Computed values

With PBEsol, we obtain for Cu2HgSiSe2Te2 (Fmm2) a N(E) within ~0.2 eV of EF of 0.059 states/eV per atom, a polycrystalline shear modulus in the Voigt-Reuss-Hill approximation of 22.98 GPa, an E_Hill of 61.27 GPa, a Voigt-Reuss-Hill Poisson ratio ν_VRH of 0.333, a polycrystalline P-wave velocity of 3.765 km s⁻¹ and a vt (polycrystal) of 1.884 km s⁻¹.

Calculations on the V_Ca× defect in Ca2NiZn7 (P-4m2) (30-atom cell, chemical potentials of the pure elements) with r2SCAN yield a defect formation energy of 3.1 eV.

Calculations on Mn substituting for Ag (site 1 of 2) in BeAg2SiSe4 (I-4) (25% Mn) with r2SCAN yield a unit-cell edge length a of 5.829 Å, a c-axis lattice parameter of 10.50 Å, a doped-site bond distance d_avg, averaged over the 4 nearest neighbours of 2.530 Å and a relative change in volume per atom of -0.231 %.

With HSE06, we obtain for the V_Pd× defect (next to 12 Pd) in MnPd7 (Fm-3m) (32 atoms per supercell) (remark: not the ground state; doubtful) a M_tot per cell of 28.17 μ_B.

Calculations on Mg2La3Ag(110) (P4/mmm) (11.0 Å thin film) with HSEsol yield a calculated energy gap of 0.0 eV.

Calculations on the S_O defect in Li8TaO6 (R-3) (doped with 16.7% sulfur) with vdW-DF3-opt2 yield a N(E) within ~0.4 eV of EF of 0.293 states/eV per atom.

Calculations on LiC12 (P6/mmm) with LDA yield a N(E) within ~0.4 eV of EF of 0.128 states/eV per atom.

Calculations on the H_i× defect in Zr4SnC2Sb (P-6m2) (32 atoms per supercell) with r2SCAN+SOC yield a N(E) within ~0.4 eV of EF of 0.401 states/eV per atom.

Calculations on the Ca_Sc defect (site 2 of 2) in ScInN2 (P3m1) (1 out of 8) with PBEsol yield a M_tot per cell of 0.944 μ_B and a maximum site-projected spin moment of 0.148 μ_B.

With BEEF-vdW, we obtain for ScFeIrRh(110) (F-43m) (8.7 Å thin film) a vacuum work function of 4.4 eV.

With r2SCAN+D3(BJ)-ATM, we obtain for chalcopyrite CdSiSb2 a calculated maximum bandgap in the neighbourhood of the Fermi energy of 0.611 eV and a calculated HOMO-LUMO energy gap ΔEHL of 0.611 eV.

Calculations on LiTaCoAl (F-43m) with r2SCAN yield a heat of formation of -0.3 eV atom⁻¹.

Calculations on ZrNb4VIr2 (P-4m2) with PBEsol yield a calculated energy gap of 0.0 eV.

With SOGGA, we obtain for VCrFe2(110) (F-43m) (6.0 Å thin film) (remark: doubtful) a net spin moment of 0.7 Bohr magnetons per atom.

With PBEsol, we obtain for the Hf_Zr defect in MgZrAuAg (F-43m) (1 out of 8) a substitutional energy of 0.2 eV.

With PBEsol, we obtain for InGa3N2As2 (P3m1) a C44 of 28.02 GPa, a Voigt-Reuss-Hill Poisson ratio ν_VRH of 0.311, a polycrystalline P-wave velocity of 4.839 km s⁻¹, a vt (polycrystal) of 2.537 km s⁻¹ and a θD from the mean sound velocity of 324.8 K.